BaCu4As2 [Cmmm] ((100) biaxial strain, ε = -1.2%) was studied in LDA, where its electronic DOS in a window of about ±0.2 eV centered on the Fermi energy equals 0.382 states/eV per atom. BaCa3Se4 [P4/mmm] (at a pressure of 6 GPa) was studied in PBEsol, where its lowest q = 0 optical phonon frequency ν_opt (minus sign if imaginary) equals 42.53 1/cm, its ε∞ (isotropic average) equals 6.163, its static refractive index n(0) averaged over directions equals 2.482 and its birefringence Δn (ne − no) equals 0.005. Within rVV10, Hf2ZrS3Te3 [P3m1] is found to have a lowest q = 0 optical phonon frequency ν_opt (minus sign if imaginary) of 18.28 1/cm. Ru2IrZn6Pd3 [Cmmm] was studied in PET-MAD-S 1.6 (machine-learned potential), where its mean atomic volume equals 14 Å³ per atom. Within WC, KTlI2 [R3m] is found to have a K0 of 15 GPa. Within DD-RSH-CAM+SOC, BeZn3Te4 [P-4m2] (+2.4% biaxial strain in (100), no Poisson relaxation) is found to have a calculated E_gap of 2.4 eV. Within HSE06, Nb2Cu3Ag [P-6m2] is found to have a ΔHf of 0.1 eV/atom. CaLaIrCu [Amm2] was studied in HSE06, where its calculated E_gap equals 0.0 eV. Hf2MoRu [P4/mmm] was studied in vdW-DF-cx, where its mean atomic volume equals 17 Å³ per atom. Within r2SCAN, ScNi2Si2 [I4/mmm] is found to have a c-axis resistivity–mean free path product of 6.518 10⁻¹⁶ Ω m². SnSi2Ge3 [P3m1] (-1.5% biaxial strain in (0001), no Poisson relaxation) was studied in PBEsol, where its mean nearest-neighbor separation equals 2.429 Å, its d_min(Si–first shell) equals 2.394 Å and its largest Si–ligand distance in the first coordination shell equals 2.579 Å. Within rVV10, PbO [I4/m] (+1.2% shear strain between [100] and [001]) (remark: without LO-TO splitting) is found to have a maximum zone-center phonon frequency (no LO-TO splitting) of 475 1/cm.